Relaxed structures from a DFT study of these cases:
- a regular Si-Si bond with added F near the interface of SiO2 on relaxed Si0.25Ge0.75(001)
- a regular Si-Si bond near the interface of SiO2 on relaxed Si0.25Ge0.75(001)

They can include metastable forms and reference structures, such as a clean host or a free molecule. Learned potentials proposed many of the starting structures, and made any amorphous part.

A periodic cell (FGe70H4O72Si66, net moment 1 μB), relaxed in HSE06:
213
Lattice="11.2212 0 0 0 11.2212 0 0.0683 0.5976 30.4881" pbc="T T T"
O 10.613 5.532 0.061
O 11.159 0.315 0.388
O 3.584 11.168 0.431
Ge 6.687 1.135 0.479
Ge 1.642 7.421 0.477
O 5.281 9.278 0.497
F 5.53 5.74 0.578
Si 4.427 4.554 0.681
Si 7.676 7.2 0.662
Si 0.994 1.484 0.824
Si 10.091 10.372 0.827
Si 9.687 4.514 0.922
Si 5.952 8.412 1.722
Si 2.782 0.384 1.824
Ge 5.647 2.882 1.888
Ge 2.768 5.781 1.902
Ge 8.348 0.184 2.03
Ge 0.105 8.652 1.968
Ge 11.067 3.024 2.118
Ge 8.47 5.832 2.369
Ge 4.308 7.241 3.203
Ge 1.597 10.036 3.305
Ge 4.186 1.595 3.353
Ge 1.409 4.394 3.404
Ge 7.056 9.85 3.36
Ge 9.703 1.602 3.51
Ge 6.991 4.269 3.467
Ge 9.967 7.306 3.527
Ge 0.044 0.148 4.738
Ge 5.605 0.104 4.722
Ge 5.566 5.771 4.747
Si 2.944 8.618 4.703
Si 2.843 3.012 4.77
Si 8.502 8.639 4.846
Si 8.411 3 4.914
Ge 0.067 5.796 4.879
Ge 1.444 1.599 6.135
Ge 7.069 7.176 6.126
Si 4.235 9.968 6.147
Ge 7.015 1.539 6.175
Si 4.199 4.383 6.162
Si 9.837 4.386 6.206
Ge 1.534 7.248 6.153
Si 9.876 10.004 6.182
Ge 2.852 0.154 7.54
Ge 5.644 8.599 7.532
Ge 8.481 0.162 7.57
Ge 0.024 2.989 7.561
Ge 5.601 2.983 7.551
Ge 2.862 5.786 7.579
Ge 8.452 5.776 7.581
Ge 0.05 8.612 7.563
Ge 4.212 1.587 8.999
Ge 9.854 1.589 9.003
Ge 7.054 4.347 8.995
Ge 1.446 4.371 8.99
Ge 4.251 7.209 8.993
Ge 9.841 7.208 8.996
Ge 1.466 9.984 9.011
Ge 7.066 9.973 8.979
Si 2.849 3.003 10.389
Si 8.478 2.982 10.385
Ge 11.224 5.75 10.395
Ge 5.625 5.764 10.393
Si 2.87 8.594 10.396
Si 8.444 8.604 10.381
Ge 0.035 11.385 10.421
Ge 5.647 11.386 10.393
Si 9.814 9.968 11.736
Ge 1.474 1.622 11.799
Ge 7.091 1.606 11.784
Si 9.83 4.34 11.774
Si 4.216 4.373 11.763
Ge 1.46 7.163 11.755
Ge 7.045 7.197 11.77
Si 4.25 9.972 11.753
Ge 8.435 5.734 13.142
Ge 11.186 8.549 13.084
Ge 2.918 11.393 13.149
Ge 11.248 3.019 13.214
Ge 5.662 3.06 13.153
Ge 2.832 5.721 13.201
Ge 5.595 8.582 13.188
Ge 8.491 11.37 13.178
Ge 1.401 9.962 14.413
Ge 4.348 1.613 14.574
Ge 9.847 1.606 14.628
Ge 9.843 7.096 14.554
Ge 4.145 7.194 14.635
Ge 7.095 9.926 14.577
Ge 1.453 4.351 14.725
Ge 7.007 4.465 14.675
Si 8.513 8.53 15.931
Si 2.664 8.601 15.918
Ge 0.094 11.353 15.941
Si 2.89 2.876 16.034
Si 8.434 3.021 15.982
Ge 5.763 11.374 15.991
Ge 11.245 5.823 16.133
Ge 5.575 5.921 16.136
Ge 3.776 10.378 17.024
Si 2.051 0.869 17.116
Si 10.318 9.519 17.096
Si 7.217 1.557 17.336
Si 0.835 7.839 17.258
Si 4.271 4.295 17.369
Si 7.074 7.379 17.432
Ge 9.919 4.2 17.48
H 10.94 3.153 17.954
O 8.409 0.906 18.29
O 7.767 6.259 18.373
Si 5.546 2.669 18.532
O 3.311 5.079 18.489
O 6.506 8.522 18.479
H 3.981 10.02 18.494
O 9.896 9.953 18.63
O 1.864 0.824 18.773
O 1.015 7.71 18.908
O 4.367 1.609 18.964
Si 8.897 5.487 19.225
Si 9.011 11.084 19.369
Si 2.934 1.595 19.713
O 0.914 5.227 19.65
Si 2.403 4.634 19.754
O 9.954 6.591 19.782
O 2.296 3.054 19.852
O 6.209 3.186 19.913
Si 0.332 6.703 19.975
Si 6.667 9.149 19.965
O 7.721 10.365 20.037
O 9.975 0.613 20.454
O 8.161 4.81 20.508
O 5.223 9.691 20.49
Si 6.717 4.255 20.987
O 7.151 8.014 21.033
O 3.011 5.137 21.148
O 5.607 5.426 21.073
O 3.188 1.003 21.177
O 4 7.516 21.289
O 0.667 7.146 21.486
Si 4.242 5.98 21.717
Si 4.434 9.005 21.737
Si 10.568 11.466 21.926
O 3.134 9.835 22.184
O 10.058 9.956 22.156
O 0.955 11.453 22.172
O 6.862 3.474 22.378
Si 2.561 11.347 22.366
Si 6.933 8.015 22.641
O 5.543 8.826 22.93
O 9.919 1.244 23.008
Si 0.495 6.902 23.07
O 6.864 6.513 23.213
O 4.211 5.823 23.323
O 10.99 5.499 23.388
O 8.153 8.697 23.398
Si 9.674 9.159 23.492
O 10.757 8.012 23.717
O 3.099 0.638 23.805
O 1.916 6.973 23.816
Si 6.577 3.025 23.896
O 5.202 2.203 24.041
O 7.717 1.972 24.335
Si 9.327 1.954 24.327
O 9.807 3.469 24.307
Si 3.196 6.283 24.497
Si 10.103 4.994 24.64
Si 7.148 5.91 24.692
O 6.574 4.393 24.781
O 9.699 10.101 24.765
Si 4.1 1.355 24.861
O 8.75 5.849 24.857
O 2.8 4.976 25.34
O 3.908 7.362 25.459
O 9.829 1.245 25.694
O 3.228 2.413 25.703
O 6.482 6.916 25.785
O 4.78 11.547 25.931
O 10.936 5.094 26.008
Si 10.248 10.937 25.987
O 0.638 10.813 26.103
Si 3.248 3.856 26.402
Si 5.145 7.554 26.482
O 5.218 9.126 26.878
O 4.692 4.199 27.046
Si 4.522 10.561 27.206
O 9.606 10.317 27.336
O 2.917 10.423 27.353
Si 1.447 11.033 27.491
O 2.22 3.832 27.621
Si 10.704 5.045 27.596
O 1.366 1.376 27.831
O 4.896 6.705 27.842
O 9.187 5.487 27.96
O 10.973 3.542 28.171
O 0.547 6.104 28.223
Si 5.146 5.158 28.265
Si 1.212 2.866 28.402
O 6.709 4.876 28.54
O 5.043 11.137 28.649
Si 10.323 9.77 28.675
O 0.664 10.222 28.651
O 10.346 8.172 28.853
Si 8.071 5.497 29.134
Si 0.181 7.083 29.461
O 4.271 4.809 29.589
H 7.436 2.31 29.73
O 7.754 6.997 29.695
O 9.53 10.434 29.905
O 1.586 2.841 29.965
O 8.629 4.548 30.34
Si 5.089 11.315 30.285
H 2.772 9 30.474

A periodic cell (FGe70H4O72Si66, net moment 1 μB), relaxed in HSE06:
213
Lattice="11.2212 0 0 0 11.2212 0 0.0683 0.5976 30.4881" pbc="T T T"
O 10.556 5.568 0.128
O 5.575 9.324 0.271
O 11.212 0.342 0.441
Ge 6.698 1.212 0.509
Ge 1.662 7.432 0.497
O 3.666 11.036 0.497
Si 4.743 4.779 0.739
Si 1.052 1.506 0.841
Si 6.616 6.266 0.752
F 8.021 8.669 0.815
Si 10.096 10.422 0.799
Si 9.647 4.472 0.908
Si 6.486 8.517 1.342
Si 2.818 0.342 1.829
Ge 2.895 5.83 1.892
Ge 0.071 8.655 1.945
Ge 5.657 2.922 1.957
Ge 8.351 0.206 2.051
Ge 11.093 3.043 2.133
Ge 8.298 5.71 2.34
Ge 1.572 10.017 3.309
Ge 4.172 1.592 3.359
Ge 1.457 4.425 3.376
Ge 4.243 7.177 3.44
Ge 9.842 7.272 3.41
Ge 7.006 9.835 3.358
Ge 9.723 1.609 3.528
Ge 7.008 4.167 3.619
Ge 5.566 11.306 4.726
Ge 0.037 0.132 4.75
Si 2.826 3.004 4.778
Ge 11.231 5.799 4.794
Si 2.879 8.631 4.79
Si 8.465 8.613 4.823
Ge 5.585 5.704 4.863
Si 8.442 2.927 5.013
Ge 1.428 1.59 6.148
Ge 7 1.473 6.214
Si 4.166 4.332 6.22
Si 9.851 4.383 6.22
Ge 1.448 7.217 6.163
Ge 7.068 7.173 6.168
Si 4.212 9.97 6.189
Si 9.85 9.973 6.173
Ge 2.835 0.16 7.571
Ge 5.592 2.94 7.585
Ge 0.023 2.984 7.581
Ge 2.815 5.767 7.585
Ge 8.458 5.766 7.601
Ge 5.626 8.59 7.559
Ge 11.229 8.599 7.587
Ge 8.466 11.331 7.597
Ge 4.198 1.57 9.041
Ge 9.837 1.574 9.005
Ge 7.047 4.333 9.002
Ge 1.431 4.355 9.025
Ge 4.217 7.194 8.994
Ge 9.823 7.196 9.033
Ge 7.048 9.947 9.017
Ge 1.442 9.974 9.02
Si 2.84 2.996 10.419
Si 8.468 2.97 10.395
Ge 11.213 5.74 10.421
Ge 5.606 5.752 10.392
Si 2.851 8.586 10.405
Si 8.425 8.587 10.416
Ge 5.637 11.371 10.424
Ge 11.24 11.379 10.432
Ge 1.458 1.611 11.815
Ge 7.08 1.602 11.8
Si 9.816 4.328 11.79
Si 4.208 4.369 11.781
Ge 1.449 7.158 11.772
Ge 7.021 7.18 11.787
Si 4.232 9.959 11.77
Si 9.801 9.963 11.752
Ge 11.177 8.547 13.097
Ge 11.238 3.013 13.228
Ge 5.655 3.058 13.168
Ge 2.826 5.72 13.216
Ge 8.42 5.724 13.153
Ge 5.58 8.573 13.204
Ge 2.905 11.387 13.164
Ge 8.482 11.37 13.192
Ge 1.388 9.959 14.428
Ge 4.338 1.611 14.585
Ge 9.837 1.605 14.643
Ge 9.831 7.093 14.56
Ge 7.082 9.927 14.585
Ge 1.444 4.35 14.735
Ge 6.997 4.464 14.69
Ge 4.134 7.191 14.653
Si 8.508 8.537 15.933
Si 2.656 8.602 15.931
Si 2.884 2.881 16.044
Si 8.428 3.027 15.991
Ge 0.085 11.354 15.953
Ge 5.755 11.376 16.002
Ge 11.238 5.826 16.139
Ge 5.572 5.926 16.149
Ge 3.767 10.382 17.033
Si 2.043 0.874 17.119
Si 10.311 9.521 17.108
Si 7.215 1.563 17.341
Si 0.827 7.842 17.267
Si 4.27 4.3 17.379
Si 7.069 7.397 17.433
Ge 9.913 4.209 17.488
H 10.931 3.162 17.966
O 8.417 0.914 18.282
O 7.774 6.293 18.381
Si 5.547 2.675 18.539
O 3.316 5.084 18.502
O 6.495 8.551 18.465
H 3.966 10.026 18.504
O 9.886 9.954 18.641
O 1.859 0.833 18.776
O 1.017 7.711 18.914
O 4.365 1.611 18.954
Si 8.897 5.505 19.228
Si 9.009 11.097 19.372
Si 2.937 1.598 19.71
O 0.916 5.226 19.652
Si 2.406 4.637 19.766
O 9.961 6.596 19.8
O 2.303 3.058 19.861
O 6.195 3.194 19.927
Si 0.34 6.702 19.984
Si 6.658 9.173 19.954
O 7.708 10.393 20.034
O 9.973 0.635 20.451
O 8.153 4.823 20.5
O 5.214 9.706 20.489
Si 6.709 4.278 20.986
O 7.151 8.03 21.006
O 5.599 5.449 21.06
O 3.202 0.999 21.167
O 3.008 5.142 21.163
O 3.983 7.531 21.277
O 0.695 7.138 21.492
Si 4.238 6 21.715
Si 4.429 9.014 21.735
Si 10.571 11.484 21.921
O 10.088 9.959 22.123
O 3.135 9.848 22.199
O 0.959 11.485 22.169
O 6.863 3.515 22.384
Si 2.565 11.363 22.364
Si 6.946 8.026 22.614
O 5.547 8.815 22.917
O 9.906 1.248 23.007
Si 0.525 6.906 23.077
O 6.916 6.516 23.17
O 4.227 5.858 23.323
O 11.056 5.489 23.412
O 8.159 8.729 23.363
Si 9.689 9.164 23.457
O 10.749 7.998 23.693
O 3.106 0.676 23.791
O 1.941 7.019 23.832
Si 6.58 3.075 23.902
O 5.194 2.269 24.041
O 7.72 2.022 24.337
Si 9.33 1.965 24.332
O 9.858 3.466 24.335
Si 3.218 6.31 24.507
Si 10.149 4.996 24.654
Si 7.194 5.945 24.663
O 9.735 10.116 24.718
Si 4.104 1.395 24.847
O 6.586 4.443 24.788
O 8.792 5.853 24.836
O 2.803 4.995 25.331
O 3.947 7.366 25.483
O 9.805 1.236 25.697
O 3.214 2.425 25.709
O 6.547 7.003 25.716
O 4.814 11.577 25.883
O 10.964 5.12 26.034
Si 10.265 10.933 25.958
O 0.66 10.859 26.063
Si 3.221 3.872 26.402
Si 5.216 7.592 26.463
O 5.242 9.164 26.878
O 4.649 4.202 27.07
Si 4.549 10.612 27.171
O 9.641 10.255 27.283
O 2.944 10.476 27.303
Si 1.463 11.052 27.458
O 2.182 3.852 27.612
Si 10.719 5.078 27.62
O 1.337 1.384 27.849
O 5.063 6.702 27.808
O 9.203 5.55 27.962
O 10.961 3.572 28.203
Si 5.245 5.144 28.231
O 0.534 6.14 28.283
Si 1.197 2.878 28.414
O 6.789 4.67 28.361
O 0.709 10.176 28.587
O 5.045 11.255 28.593
Si 10.35 9.793 28.658
O 10.313 8.213 28.96
Si 8.059 5.355 29.082
Si 0.146 7.104 29.53
O 4.501 4.958 29.656
H 7.473 2.375 29.774
O 7.478 6.717 29.766
O 9.612 10.62 29.809
O 1.615 2.859 29.968
Si 5.165 11.378 30.23
O 8.704 4.425 30.261
H 2.743 9.037 30.448

A periodic cell (FGe70H4O72Si66, charge -1), relaxed in HSE06:
213
Lattice="11.2212 0 0 0 11.2212 0 0.0683 0.5976 30.4881" pbc="T T T"
O 10.528 5.569 0.12
O 11.201 0.346 0.43
O 5.38 9.309 0.385
Ge 6.689 1.186 0.53
Ge 1.667 7.409 0.52
O 3.602 11.141 0.454
Si 4.742 4.788 0.735
Si 6.605 6.298 0.711
F 7.836 8.775 0.798
Si 10.092 10.421 0.814
Si 1.019 1.523 0.856
Si 9.623 4.482 0.921
Si 6.33 8.482 1.427
Si 2.791 0.373 1.838
Ge 2.941 5.868 1.949
Ge 0.07 8.653 1.95
Ge 5.658 2.93 1.957
Ge 8.363 0.217 2.07
Ge 11.083 3.071 2.146
Ge 8.26 5.729 2.329
Ge 4.451 7.36 3.224
Ge 1.586 10.006 3.313
Ge 4.173 1.603 3.365
Ge 1.474 4.446 3.359
Ge 9.825 7.275 3.407
Ge 7.018 9.86 3.354
Ge 9.73 1.626 3.532
Ge 6.987 4.187 3.63
Ge 0.044 0.133 4.744
Ge 5.574 0.092 4.728
Si 2.946 8.583 4.718
Si 2.825 3.019 4.777
Ge 0.013 5.806 4.782
Ge 5.524 5.756 4.791
Si 8.459 8.626 4.827
Si 8.438 2.944 5.009
Ge 1.434 1.595 6.139
Ge 1.474 7.24 6.121
Ge 7.051 7.159 6.137
Ge 6.998 1.489 6.211
Si 4.183 4.36 6.195
Si 9.855 4.395 6.213
Si 4.204 9.962 6.161
Si 9.857 9.976 6.17
Ge 5.628 8.593 7.535
Ge 2.842 0.158 7.554
Ge 0.026 2.989 7.571
Ge 5.59 2.96 7.573
Ge 2.812 5.775 7.562
Ge 8.454 5.778 7.586
Ge 0.028 8.599 7.565
Ge 8.467 11.339 7.586
Ge 4.203 1.576 9.023
Ge 9.839 1.579 8.996
Ge 7.051 4.341 8.993
Ge 1.438 4.363 9.009
Ge 4.217 7.2 8.976
Ge 9.829 7.205 9.013
Ge 7.049 9.948 9.001
Ge 1.449 9.978 9.009
Si 2.844 3 10.406
Si 8.47 2.975 10.388
Ge 11.214 5.744 10.407
Ge 5.606 5.759 10.379
Si 2.857 8.59 10.396
Si 8.431 8.592 10.403
Ge 5.639 11.374 10.409
Ge 11.243 11.382 10.42
Si 9.804 9.968 11.743
Ge 1.463 1.615 11.804
Ge 7.083 1.603 11.789
Si 9.82 4.333 11.781
Si 4.212 4.374 11.77
Ge 1.452 7.161 11.76
Ge 7.025 7.186 11.774
Si 4.239 9.963 11.762
Ge 8.423 5.729 13.145
Ge 11.181 8.551 13.088
Ge 11.242 3.016 13.22
Ge 5.657 3.06 13.159
Ge 2.829 5.723 13.208
Ge 5.585 8.576 13.197
Ge 2.909 11.389 13.155
Ge 8.485 11.372 13.185
Ge 1.393 9.961 14.422
Ge 4.341 1.614 14.579
Ge 9.842 1.607 14.636
Ge 9.834 7.098 14.553
Ge 4.139 7.195 14.647
Ge 7.087 9.928 14.581
Ge 1.449 4.352 14.728
Ge 7 4.465 14.682
Si 8.513 8.538 15.933
Si 2.659 8.603 15.927
Ge 0.09 11.357 15.949
Si 2.887 2.883 16.041
Si 8.431 3.027 15.986
Ge 5.761 11.378 15.998
Ge 11.242 5.83 16.132
Ge 5.577 5.928 16.145
Ge 3.771 10.383 17.03
Si 2.048 0.876 17.119
Si 10.318 9.523 17.105
Si 7.221 1.562 17.339
Si 0.831 7.843 17.264
Si 4.275 4.301 17.374
Si 7.075 7.396 17.433
Ge 9.915 4.212 17.481
H 10.933 3.167 17.967
O 8.42 0.919 18.293
O 7.776 6.294 18.39
Si 5.553 2.676 18.533
O 3.324 5.08 18.508
O 6.504 8.55 18.47
H 3.968 10.028 18.502
O 9.895 9.958 18.642
O 1.865 0.835 18.78
O 1.02 7.709 18.915
O 4.373 1.613 18.959
Si 8.902 5.501 19.228
Si 9.018 11.098 19.374
Si 2.945 1.597 19.713
O 0.924 5.224 19.657
Si 2.414 4.636 19.769
O 9.966 6.59 19.805
O 2.311 3.056 19.875
O 6.202 3.195 19.922
Si 0.345 6.7 19.984
Si 6.669 9.171 19.957
O 7.721 10.39 20.041
O 9.983 0.632 20.457
O 8.16 4.819 20.504
O 5.226 9.705 20.494
Si 6.715 4.272 20.986
O 7.161 8.029 21.01
O 5.607 5.445 21.065
O 3.212 0.996 21.171
O 3.015 5.144 21.167
O 3.997 7.529 21.284
O 0.7 7.138 21.492
Si 4.247 5.996 21.722
Si 4.442 9.012 21.739
Si 10.584 11.483 21.927
O 10.098 9.96 22.133
O 3.146 9.844 22.2
O 0.972 11.481 22.174
O 6.862 3.503 22.382
Si 2.579 11.36 22.371
Si 6.957 8.024 22.619
O 5.56 8.816 22.922
O 9.923 1.251 23.012
Si 0.534 6.904 23.079
O 6.924 6.514 23.173
O 4.235 5.851 23.328
O 11.06 5.488 23.411
O 8.172 8.726 23.367
Si 9.7 9.164 23.468
O 10.763 7.999 23.698
O 3.125 0.665 23.798
O 1.952 7.013 23.829
Si 6.588 3.067 23.905
O 5.209 2.254 24.055
O 7.736 2.02 24.334
Si 9.345 1.965 24.34
O 9.872 3.466 24.342
Si 3.225 6.303 24.513
Si 10.16 4.997 24.662
Si 7.201 5.942 24.668
O 9.744 10.114 24.728
O 6.596 4.438 24.784
O 8.8 5.851 24.833
Si 4.114 1.386 24.865
O 2.804 4.99 25.333
O 3.954 7.361 25.484
O 9.815 1.233 25.701
O 3.216 2.425 25.703
O 6.552 7.001 25.715
O 4.817 11.575 25.91
O 10.978 5.131 26.035
Si 10.274 10.93 25.974
O 0.667 10.857 26.073
Si 3.226 3.868 26.409
Si 5.221 7.584 26.472
O 5.247 9.156 26.881
O 4.659 4.197 27.06
Si 4.553 10.601 27.2
O 9.644 10.258 27.295
O 2.947 10.459 27.308
Si 1.471 11.047 27.472
O 2.192 3.846 27.62
Si 10.724 5.068 27.625
O 1.363 1.381 27.85
O 5.067 6.688 27.807
O 9.203 5.521 27.948
O 10.967 3.552 28.177
Si 5.251 5.128 28.238
O 0.537 6.121 28.296
Si 1.204 2.872 28.423
O 6.794 4.655 28.354
O 0.708 10.181 28.597
O 5.047 11.224 28.623
Si 10.351 9.783 28.674
O 10.326 8.199 28.937
Si 8.063 5.34 29.082
Si 0.152 7.096 29.543
O 4.498 4.936 29.651
O 7.495 6.714 29.737
H 7.433 2.34 29.77
O 9.608 10.592 29.828
O 1.597 2.866 29.977
O 8.702 4.411 30.262
Si 5.118 11.367 30.274
H 2.714 9.036 30.443
